DFT results

An O atom (bonded to 1 In and 2 Zn; 3.35 Å from the defect) at interstitial H (charge -1; as a hydroxyl; nearest metals Zn at 2.5 Å, In at 2.6 Å, Zn at 2.6 Å, Zn at 2.9 Å and Zn at 3.0 Å) in amorphous multicomponent oxide with In, Ga and Zn cations in a mole ratio of 1:1:2 was studied in DFT (r2SCAN) (remark: not checked against measurements; a learned potential made the glass; it may ionize in a larger cell; metals trap two of the electrons, and in HSE06 such forms are almost never as stable as charge +1; includes a lasting rearrangement of the glass; without the cell's charged background, about 0.2 eV higher per unit of positive charge; with the core hole its sign may differ), where its initial-state O 1s binding-energy shift (relative to its element's mean in the defect-free film) equals -0.16 eV and its initial-state O 1s binding-energy shift (relative to the same atom without the defect) equals -0.05 eV.

Cu on B's site in h-BN (space group P63/mmc) was studied in DD-RSH-CAM (remark: this method missed its lab check), where its highest stable charge equals 1 e and its lowest stable charge equals -2 e.

Within DFT (r2SCAN), an O atom (bonded to 1 In and 2 Ga at 1.83 to 2.24 Å) in amorphous multicomponent oxide with In, Ga and Zn cations in a mole ratio of 3:2:1 (undefected host, quenched structure no. 1) (remark: such values missed their lab check; a learned potential made the glass) is found to have a quadrupole coupling C_Q of ¹⁷O of 4.16 MHz and a field-gradient asymmetry η of 0.16.

Within optB88-vdW//rev-vdW-DF2, the step NH$_{3}$* + F* → NH$_{2}$* + HF* on CoSi$_{2}$(111) with Si termination (remark: not checked against measurements) is found to have a reaction energy (each species adsorbed separately) of 0.90 eV.

Within DFT (LDA), ZrO$_{2}$ in the tetragonal P42/nmc phase with 6.25% titanium substitution on the cation sublattice (polar-phase (001) in-plane lattice, ε$_{∥}$ = +1%, this phase in its lowest-energy epitaxial orientation, single quasirandom Zr$_{30}$Ti$_{2}$O$_{64}$ supercell) (remark: not checked against measurements; the tetragonal cell is distorted, and is tetragonal only on average) is found to have a computed band gap (counting any defect levels) of 3.50 eV.

an extra Mo atom at an interstitial site inside free-standing Janus monolayer MoSSe in the 2H phase was studied in rev-vdW-DF2 (remark: the same atoms are lower as another defect; not checked against measurements), where its formation energy when neutral (from bcc Mo) equals 4.40 eV.

Within r2SCAN on HSE06 geometries, the germanium–vacancy complex (Ge$_\text{Si}$–V$_\text{N}$) in beta-Si$_{3}$N$_{4}$ (space group P6$_{3}$/m) (charge state 0, total spin 1/2, N site with CN = 3 (avg. N–Si 1.73 Å), point group ≈ Cs) is found to have a net spin on all the Ge atoms of 0.08 electrons, a net spin on all the N atoms of 0.31 electrons and a net spin on all the Si atoms of 0.60 electrons.

a shorted capacitor of polar (Pca21) Hf0.5Zr0.5O2 (001) between Pt(111) electrodes (8 cation planes thick, ordered alloy, fcc Pt strained to fit the film, abrupt single-domain model, polarization counted from cubic fluorite, polarized from bottom to top, with one O moved from the film's outermost layer into the electrode at the top interface, one per 53 Å², neutral cell) was studied in PBEsol on r2SCAN+rVV10 geometries (remark: not checked against measurements; the electrode is strained by up to 5.7%; an unfinished lab check has two electrodes in the wrong order), where its energy to move that O into the electrode equals 3.73 eV.

Within scalar-relativistic PBE0, the isolated neutral Ru–I diatomic system (pair energy minus the sum of the isolated-atom energies, lowest state found) (remark: not checked against measurements) is found to have an interaction energy (2.4 Å apart) of -2.731 eV.

Within ωB97M-V//ωB97X-D3(BJ), the gas-phase dissociative ionization e⁻ + Ga(O)Me → GaO⁺ + CH3 + 2 e⁻ (remark: not checked against measurements) is found to have a thermochemical threshold energy at 0 K of 12.68 eV.

A Si atom (bonded to N and 3 C; one of 2 alike) of intact adsorbed SiMe3(NHSiMe3) on adsorbate-free cubic-phase TaN(100) with structural distortion (surface concentration Γ = 0.65 nm⁻²) was studied in PBEsol ΔSCF on r2SCAN+rVV10 geometries (remark: not checked against measurements; the thin slab distorts; the surface is metastable, as it has a lower form; the slab is probably too thin, so it may be 0.4 eV off; at best metastable, as a reacted form is lower; the hole is probably overscreened in this small cell), where its core-level Si 2p3/2 binding-energy shift (relative to Si bonded to N and 3 C in gaseous SiMe3(NHSiMe3), after adding the adsorbate-free surface's work function) equals -0.11 eV.

Within RPBE//rev-vdW-DF2, the loss of one H atom from adsorbed CH$_{2}$ to the Mo(110) surface, leaving CH* and H* is found to have an activation barrier from the adsorbed reactant of 0.18 eV.